Computed values

According to GGA-PBEsol, TaSbNb2C2S2 in Pmm2 (1 + 1 superlattice) has an average distance from Sb to its 6 nearest neighbors of 2.838 Å.